First-principles data

- ordered SiSe0.25S0.75 (space group P1): HSE (remark: doubtful: it includes the strain energy of another functional's geometry) mixing energy relative to SiSe and SiS in the Cmc21 structure 3.023 meV atom⁻¹